Simulation summary

Ta2CrS6 in No. 162 by r2SCAN+D3(BJ) → magnetization M 0.2 μ_B/atom